Computed values

VASP (PBEsol) run on zinc-doped CuGaSe₂ with a dopant concentration of 10^20.7 cm⁻³, grown at 650 °C and a hydrogen partial pressure of 10^0 bar with anion and copper shares of 1 and 0.75 respectively finished: acceptor ionization energy = 0.0408 eV, dopant chemical potential relative to saturation = -0.206 eV
VASP (PBEsol with hybrid band edges) run on crystal of Cu₂O with magnesium doping of 10^19.6 per cm³, thermally annealed at 550 °C following 1100 °C growth at anion share 1 under hydrogen at 10^−0.5 bar (remark: hydrogen from H2 or its compound with the anion, whichever gives it the lower chemical potential) finished: acceptor ionization energy = 0.145 eV
HSE (33% exact exchange) with PBEsol spin-orbit shift run on CuI grown at 150 °C (anion share 0.85) with Li at a doping level of 10^15 cm⁻³ finished: acceptor ionization energy = 0.150 eV
HSE (33% exact exchange) with PBEsol spin-orbit shift run on GaAs grown at 850 °C (anion share 0.5) with Be at a doping level of 10^19.85 cm⁻³ finished: acceptor ionization energy = 0.0205 eV